formula; space group; case; method; remark; result
NbC; F-43m; +1.5% uniaxial strain along [111], other dimensions held; DFT-r2SCAN; -; "density of electronic states g(E) within roughly 0.2 eV on either side of the Fermi level 0.453 states/eV per atom; average band velocity magnitude at EF 5.733 10⁵ m/s; strain energy 3.088 meV/atom; axial stress under uniaxial loading (tensile positive) 4.758 GPa"
hexagonal ErSi₂; -; (0001) in-plane biaxial strain of -2%; DFT-r2SCAN; doubtful: the run may have ended in a false, metastable or unconverged electronic or spin state; "density of electronic states g(E) within roughly 0.2 eV on either side of the Fermi level 1.057 states/eV per atom; average band velocity magnitude at EF 2.047 10⁵ m/s; near-EF spin polarization -59.10 %; maximum atom-resolved spin moment 2.514 μ_B"
omega-phase Ti; -; under 3 GPa; DFT-PBEsol; -; density of electronic states g(E) within roughly 0.2 eV on either side of the Fermi level 0.967 states/eV per atom
Nb₃V₃As₂; R32; -0.8% uniaxial deformation along [112̄0]; DFT-PBE; doubtful; density of electronic states g(E) within roughly 0.2 eV on either side of the Fermi level 0.564 states/eV per atom